DFT results

1. MgAl2O4 spinel, substitutional Fe on the Mg site, Δμ_i = 0 for all elements, relative to the elemental phases: r²SCAN with HSE06 band edges (remark: not checked against measurements) formation energy with Fermi level in mid gap 3.43 eV, most stable charge with Fermi level in mid gap 1 e
2. HfSiO4 in I41/amd, vacancy of Si, in its lowest form at each charge: DD-r²SCAN (remark: a doubtful state; not checked against measurements) transition level above valence band (-1/-4) 3.83 eV, pressure coefficient of the transition level's height above the valence band (-1/-4) 6 meV/GPa, pressure coefficient of the transition level's depth below the conduction band (-1/-4) 19 meV/GPa
3. gas-phase ion-pair formation e⁻ + BEtCl → BEt⁺ (rearranged) + Cl⁻ + e⁻: r²SCAN-D4//ωB97X-D3(BJ) (remark: not checked against measurements) thermochemical threshold energy at 0 K 8.99 eV
4. gas-phase dissociative ionization e⁻ + SiCl2(OSiMe3) → SiCl(OSiMe3)⁺ + Cl + 2 e⁻: r²SCAN-D4//ωB97X-D3(BJ) (remark: not checked against measurements) thermochemical threshold energy at 0 K 11.51 eV
5. amorphous ternary oxide containing indium and zinc in a mole ratio of 1 to 3, O atom (of a hydroxyl; neighbours Zn at 1.96 Å (which has 4 O), Zn at 2.10 Å (5 O), Zn at 2.13 Å (4 O); H at 0.981 Å; 0.98 Å from the defect) at interstitial H (charge +1; as a hydroxyl; nearest metals Zn at 2.5 Å, Zn at 2.5 Å, Zn at 2.6 Å, Zn at 2.6 Å and Zn at 2.6 Å): r²SCAN with half a core hole (remark: such values missed their lab check; a learned potential made the glass; includes a lasting rearrangement of the glass) shift of the onset of the O K-edge absorption (relative to the same atom without the defect) 2.25 eV, shift of the centroid of the O K-edge absorption (relative to the same atom without the defect) 1.37 eV
6. 2×1-reconstructed Si(001), otherwise H-terminated, reaction AsH2C(CH3)3(g) → AsHC(CH3)3* + H* (dissociative adsorption; AsHC(CH3)3 goes to the Si atom and H to the Ge atom) at the two atoms of one dimer (bare Si and bare Ge), slab model with a 2.36 nm² lateral cell: ωB97M-V//r²SCAN+rVV10 (remark: not checked against measurements) adsorption energy before reaction (negative if bound) -1.47 eV, reaction energy (from the separated reactants to the product) -2.53 eV
7. 4H-SiC in P63mc, interstitial O next to interstitial O, 4H polytype, charge +1, spin 1/2, about Cs symmetry, nucleus: O with 1 C at 1.42 Å and 1 Si at 1.58 Å, part of the defect, 2.27 Å from the atom with the most spin: r²SCAN on HSE06 geometries (remark: this charge is never the stable one; in a test radical the isotropic part was over 25% off the all-electron value) isotropic ¹⁷O hyperfine coupling a -59.3 MHz, axial ¹⁷O hyperfine coupling b (A∥ = a + 2b) -5.06 MHz
8. Al3Nb in I4/mmm, vacancy on the Al sublattice, D0_22 structure: GGA-PBEsol (remark: the same calculation in r2SCAN missed its lab check on diffusion in compounds) effective formation energy (stoichiometric crystal at 300 °C) 1.98 eV
9. unimolecular decomposition of ReO2H(g) to Re(O)H(g) and O(g): CCSD(T)//ωB97X-D3(BJ) (remark: not checked against measurements; a ground state's spin is unsure) bond dissociation energy at 0 K 6.77 eV
10. acid dissociation [Cu(H3SiO4)(H2O)5]⁺(aq) ⇌ [Cu(H3SiO4)(OH)(H2O)3](aq) + H2O + H⁺(aq), ligand, in any protonation state: silicate: ωB97M-V/SMD//B3LYP-D4 with 12 explicit outer waters (remark: this method missed its lab check; the method's mean absolute error on like measurements is 1.6 log units) pKa at 25 °C 8.3, standard Gibbs energy of reaction at 25 °C 47.4 kJ/mol
11. adsorbed NF3 on amorphous SiO2 at an OH coverage of 4.1 groups per nm², adsorbed as the whole molecule, 0.69 per square nanometre: HSE06-D3//r²SCAN+rVV10 (remark: the same calculation in r2SCAN+rVV10 missed its lab check; one small patch, and a learned potential made the glass; the surface is metastable, as it has a lower form; at best metastable, as a reacted form is lower in r2SCAN+rVV10) adsorption energy (negative if bound) -0.22 eV
12. Ti(CH3)Br3* + H* → TiBr3* + CH4* on Al-terminated Al3Ti(110): optB88-vdW//rev-vdW-DF2 (remark: the same calculation in rev-vdW-DF2 missed its lab check) activation barrier from the separately adsorbed reactants 0.94 eV
13. amorphous In-Ga-Zn oxide (In:Ga:Zn = 4:2:3), O atom (bonded to 1 In and 3 Zn; 3.07 Å from the defect) at an O vacancy holding one H (charge -1; as H on metal; the missing O was bonded to 3 In and 1 Zn; nearest metals In at 2.2 Å, In at 2.2 Å, Zn at 2.3 Å, In at 2.3 Å and Ga at 3.2 Å): r²SCAN (remark: not checked against measurements; a learned potential made the glass; it may ionize in a larger cell; metals trap two of the electrons, and in HSE06 such forms are almost never as stable as charge +1; without the cell's charged background, about 0.2 eV higher per unit of positive charge; with the core hole its sign may differ) initial-state O 1s binding-energy shift (relative to its element's mean in the defect-free film) -0.19 eV, initial-state O 1s binding-energy shift (relative to the same atom without the defect) 0.35 eV
14. amorphous In-Ga-Zn oxide (In:Ga:Zn = 1:3:6), In atom (bonded to 4 O; to 5 O without the defect; 3.06 Å from the defect) at an O vacancy holding two H (charge +2; as one H on metal and a hydroxyl; the missing O was bonded to 1 In, 1 Ga and 2 Zn; nearest metals Ga at 1.9 Å, Zn at 2.0 Å, Zn at 2.2 Å, In at 3.1 Å and Ga at 3.5 Å): r²SCAN (remark: such values missed their lab check, which had only other elements; a learned potential made the glass; the sign means little, as η is near 1) quadrupole coupling C_Q of ¹¹⁵In -333 MHz, field-gradient asymmetry η 0.92
15. the gas-phase reaction AlHEt2 → AlHEt + Et: a collision-limit estimate on CCSD(T)//PBE0-D3(BJ) (remark: not checked against measurements) log10 of an upper bound on the high-pressure rate constant in s⁻¹ (200 °C) -15.6, log10 of an upper bound on the high-pressure rate constant in s⁻¹ (300 °C) -9.4, log10 of an upper bound on the high-pressure rate constant in s⁻¹ (400 °C) -5.1
16. diamond-cubic Ge, P–Al complex (P_Ge–Al_Ge), at the measured lattice, charge 0, atom: Al with 1 P at 2.41 Å and 3 Ge at 2.45 to 2.46 Å, part of the defect: r²SCAN ΔSCF (remark: such values missed their lab check, which had only other elements; one k-point can split like atoms by about 0.3 eV) core-level Al 2p binding-energy shift (relative to Al on Ge's site at charge -1) 0.67 eV, initial-state part of the Al 2p shift (relative to Al on Ge's site at charge -1) 0.62 eV, final-state (screening) part of the Al 2p shift (relative to Al on Ge's site at charge -1) 0.05 eV
17. amorphous Si3N4 with F and NH surface densities of 4.3 and 4.3 nm⁻², respectively, reaction F* + Hf(NMe2)4 → NMe2* + HfF(NMe2)3 (Hf(NMe2)4 = tetrakis(dimethylamido)hafnium), 1.16 nm² of surface per supercell: rev-vdW-DF2//r²SCAN+rVV10 (remark: r2SCAN+rVV10 missed its lab check on barriers; its edge-sharing tetrahedra may be unusually reactive; one patch of a glass that a learned potential made; the slab has a lower form) activation barrier (from the adsorbed state) 1.02 eV, transition-state energy (relative to the separated reactants) -0.16 eV
18. amorphous InGaZnO_x (In/Ga/Zn molar ratio 5/1/6), O atom (neighbours In at 2.09 Å (which has 5 O), In at 2.18 Å (6 O), In at 2.21 Å (5 O), Zn at 2.25 Å (4 O)), quenched configuration 3, free of defects, after an energy-lowering rearrangement, broadening width 1 eV, measured ZnO peak used as the energy calibration standard: r²SCAN with a full core hole (remark: not checked against measurements; a learned potential made the glass) peak cross-section of the O K-edge absorption (1st of 2 peaks) 1.16 Mb, peak cross-section of the O K-edge absorption (2nd of 2 peaks) 0.66 Mb
19. clean Ru(0001) surface, C atom (bonded to H and 2 N, and to Ru of the surface) of intact adsorbed imidazole, surface coverage 0.99 nm⁻²: PBEsol ΔSCF on r²SCAN+rVV10 geometries (remark: not checked against measurements) core-level C 1s binding-energy shift (relative to C bonded to H and 2 N in gaseous imidazole, after adding the adsorbate-free surface's work function) -0.84 eV
20. gaseous bis(tert-butylamino)silane (SiH2(NHtBu)2), C atom (bonded to 3 H and C; one of 6 alike), free molecule: PBEsol ΔSCF on r²SCAN+rVV10 geometries core-level C 1s binding energy (from the vacuum level, calibrated to one measured line) 290.17 eV, core-level C 1s binding-energy shift (relative to C bonded to 4 H in gaseous CH4) -0.67 eV
21. the reaction NH3* → NH2* + H* on Mo(110) precovered with 2.7 CH2CHCH2 per nm², 1.12 nm² cell: rev-vdW-DF2 (remark: this method missed its lab check on clean surfaces' barriers; the barrier may be too high, as the path starts above the reactants' lowest state) activation barrier from the adsorbed reactant 0.82 eV, reverse activation barrier from the separately adsorbed products 1.78 eV, energy of the transition state less that on the clean surface, both relative to the gas 0.32 eV
22. second intermediate for Si-N bond breaking in wet etching of silicon nitride by aqueous H2F3⁻ (cluster model Si(NH2)3-N(SiH3)2), 3 further explicit waters, etchant at 1 mol/L, associative path; at this point: adduct: ωB97M-V/SMD//B3LYP-D4 Si-N Wiberg bond order (bond to the leaving group) 0.53, intrinsic atomic orbital charge on the central Si 1.74 e, intrinsic atomic orbital charge on the leaving N -1.13 e, Si-F Wiberg bond order (new bond) 0.48
23. amorphous phosphosilicate with a 1:8 phosphorus-to-silicon atom ratio (represented by Si32P4O74), reaction Si-O + H2 → Si-H + H-O of one molecule with one Si-O bond, attack on Si bonded to 4 O, cleaving one typical 1.62 Å bond to O that bridges 2 Si at 137°: r²SCAN+rVV10 (remark: barely checked against measurements; the glass is a bond-switching model; probably about 0.2 eV too low, to judge by coupled cluster on molecules) transition-state energy (relative to the free gas and the empty glass) 2.67 eV, activation barrier (from the molecule's lowest state beside the bond) 2.63 eV
24. La/Al co-doped SrTiO3 perovskite (1 La replacing Sr and 1 Al replacing Ti per 4 f.u.), lowest arrangement found, (001) film clamped to the lattice of LaNiO3, space group P2, pseudocubic axes a ≤ b: r²SCAN+rVV10 (remark: not checked against measurements; for one orientation of the dopants; omits the quantum motion that keeps real SrTiO3 non-polar; includes local shifts around the defects) mean polar displacement of Ti along a 0.000 Å, mean polar displacement of Ti along b 0.000 Å, mean polar displacement of Ti along c 0.009 Å, ionic polarization from formal charges 0.1 μC/cm²
25. gadolinium-doped HfO2 in the polar Pca2_1 phase, Gd on 12.5% of cation sites with compensating V_O on 3.12% of O sites, stress-free, one SQS (Hf28Gd4O62), homogeneous switching, polar layers become spacers and spacers become polar: GGA-PBEsol (remark: not checked against measurements) switching barrier 47.5 meV per formula unit, energy of the reversed state relative to the start, with the dopants left in place 43.8 meV per formula unit, spontaneous polarization (half the charge switched along c) 42.3 μC/cm²
26. wurtzite AlN with Mg on 16.7% of the cation sites and Ta on 8.33% of the cation sites, stress-free, one quasi-random Al36Mg8Ta4N48 cell, lowest unconstrained path found for polarization reversal in 48 formula units: GGA-PBEsol (remark: not checked against measurements) switching barrier 78.4 meV per formula unit
27. c-Si, H–Au complex (H_i–Au_Si), C1-symmetric defect with net charge +1: PBEsol at r²SCAN's lattice bond length H-Si (at the defect, 64-site cell, one k-point) 1.718 Å
28. clean W(110) surface, reaction Ru(tmm)(CO)3 → C7H5O3Ru* + H* (by C-H scission; Ru(tmm)(CO)3 = tricarbonyl(trimethylenemethane)ruthenium) at a full inhibitor layer of 3-hexyne (bound by hexyne → C6H9* + ½ H2; 3.4 per nm²), less one molecule per cell,, 1.48 nm² of surface per supercell: r²SCAN+rVV10 (remark: not checked against measurements) transition-state energy (relative to the separated reactants) -0.23 eV, activation barrier (from the adsorbed state) 0.84 eV, shift of the transition-state energy by the inhibitor (inhibited less uninhibited surface, each at its best site) 5.55 eV, reaction energy (from the separated reactants to the adsorbed products) -1.11 eV
29. the gas-phase dissociative ionization e⁻ + SO(OH)2 → SO(OH) + OH⁺ + 2 e⁻, parent molecule: sulfurous acid: r²SCAN-D4//ωB97X-D3(BJ) (remark: not checked against measurements) thermochemical threshold energy at 0 K 15.98 eV
30. rhombohedral Sb2Te3 in R-3m, In on Sb's site, in the growth that favours it most, with chemical potentials relative to the elements of -0.72 eV for In and 0 eV for Sb: r²SCAN+rVV10 with HSE06 band edges (remark: an unsure finite-size correction; not checked against measurements) formation energy with Fermi level at valence band top (charge 0) 0.11 eV, formation energy with Fermi level in mid gap 0.11 eV
31. gas-phase dissociative electron attachment e⁻ + EtCpH → C6H7 (SMILES [CH2]C1=CC=CC1) + CH3⁻, parent molecule: 1-ethylcyclopentadiene: r²SCAN-D4//ωB97X-D3(BJ) (remark: not checked against measurements) thermochemical threshold energy at 0 K 2.62 eV
32. the gas-phase dissociative electron attachment e⁻ + SiH3CH2SiH2Me → SiH3CH2SiHCH3⁻ + H, parent molecule: 1,3-disilabutane: B2GP-PLYP-D3(BJ)//ωB97X-D3(BJ) (remark: not checked against measurements) thermochemical threshold energy at 0 K 2.74 eV